Computed values

- Y2CoNi (P4/mmm): r2SCAN meta-GGA B_0 83 GPa
- AgAu3Pb (C2/c, monoclinic): DFT (PBEsol) B_0 110 GPa
- ordered Sr0.5Ca0.5InAlTe4 (P422, tetragonal): PET-MAD-S 1.6 (machine-learned potential) B_0 26 GPa
- Fe7Cu (Fm-3m, cubic): EAM (force field) B_0 109 GPa
- CdSnSe (R3m, rhombohedral): SevenNet-0 (machine-learned potential) (remark: doubtful: it relaxed to a cell whose proportions differ from the given one's by over 8%) B_0 24 GPa
- Co2CuAl (P4/mmm, tetragonal): EAM (force field) B_0 88 GPa
- Ga4As3N (Pm-3m, cubic): GFN1-xTB (tight binding) B_0 75 GPa
- GaAl4BSb6 (P3m1, trigonal): r2SCAN meta-GGA B_0 59 GPa
- SrCu3Si4O12 (Im-3, cubic): r2SCAN meta-GGA (remark: doubtful: two programs disagree under PBEsol) B_0 271 GPa
- NOF (P2_12_12_1, orthorhombic): SevenNet-0+D3(BJ) (machine-learned potential) (remark: doubtful: it relaxed to a cell whose proportions differ from the given one's by over 8%) B_0 16 GPa
- Ta3W2CN4 (P3m1, trigonal): r2SCAN meta-GGA B_0 372 GPa
- Ta2Ag9Ni (P4/mmm, tetragonal): DFT (PBEsol) B_0 139 GPa